First-principles data

With HSE, we obtain for P<sub>Si</sub>-O<sub>N</sub> in β-trisilicon tetranitride (charge +1, spin 1/2, on the N site with 3 Si at a mean 1.73 Å, about Cs symmetry, nucleus: N with 3 Si at 1.74 to 1.75 Å, 2.61 Å from the atom with the most spin) (remark: this charge is never the stable one) an isotropic ¹⁴N hfcc of 4.99 MHz, a ¹⁴N anisotropic hyperfine constant b (A∥ = a + 2b) of 3.08 MHz, an e²Qq/h (¹⁴N) of -1.94 MHz, an EFG asymmetry (V<sub>xx</sub> − V<sub>yy</sub>)/V<sub>zz</sub> of 0.20, a spin density integrated over the atom's Voronoi cell of 0.058 electrons and a site-projected net spin of s character (PAW sphere) of 0.002 electrons. With HSE, we obtain for the Mg<sub>Ga</sub> defect in gallium mononitride (charge 0, spin 1/2, about C1 symmetry, nucleus: N with 4 Ga at 1.94 to 1.96 Å, 3.13 Å from the atom with the most spin, mean of 2 alike) (remark: may not be the lowest state of this charge; the cell is far too small for this state) an isotropic ¹⁴N hfcc of 0.50 MHz, a ¹⁴N anisotropic hyperfine constant b (A∥ = a + 2b) of 1.51 MHz, an e²Qq/h (¹⁴N) of 0.08 MHz, a spin density integrated over the atom's Voronoi cell of 0.027 electrons, a site-projected net spin of s character (PAW sphere) of 0.001 electrons and an atomic p spin population ρ<sub>p</sub> (PAW sphere) of 0.021 electrons. With DD-PBE0 on HSE06 geometries, we obtain for a vacancy of B next to a vacancy of N in BN (F-43m) (charge +1, spin 1/2, about Cs symmetry, nucleus: N with 4 B at 1.56 to 1.58 Å, 2.44 Å from the atom with the most spin, mean of 2 alike) an isotropic ¹⁴N hfcc of 7.08 MHz, a ¹⁴N anisotropic hyperfine constant b (A∥ = a + 2b) of 2.49 MHz, an e²Qq/h (¹⁴N) of 0.26 MHz and a spin density integrated over the atom's Voronoi cell of 0.038 electrons. With DD-PBE0 on HSE06 geometries, we obtain for the C<sub>N</sub> defect in sinoite (disilicon dinitride oxide) (charge 0, spin 1/2, about C1 symmetry, nucleus: N with 3 Si at 1.72 to 1.73 Å, 2.82 Å from the atom with the most spin) an isotropic ¹⁴N hfcc of 7.25 MHz, a ¹⁴N anisotropic hyperfine constant b (A∥ = a + 2b) of 1.55 MHz, an e²Qq/h (¹⁴N) of -2.19 MHz and a spin density integrated over the atom's Voronoi cell of 0.028 electrons. With DD-PBE0 on HSE06 geometries, we obtain for a vacancy of Al next to interstitial H in wurtzite AlN (P63mc) (charge -1, spin 1/2, about Cs symmetry, nucleus: N with 3 Al at 1.80 to 1.82 Å, 3.36 Å from the atom with the most spin, mean of 2 alike) an isotropic ¹⁴N hfcc of 4.84 MHz, a ¹⁴N anisotropic hyperfine constant b (A∥ = a + 2b) of 2.53 MHz and a spin density integrated over the atom's Voronoi cell of 0.049 electrons.